Calculated properties

We ran DFT-LDA on S1 Se1 Sr1 (Cmcm) and found that its E_form is -1.5 eV per atom. When Al2 Au1 Zr1 (P4/mmm) is calculated with LAK, the E_form is -0.5 eV per atom.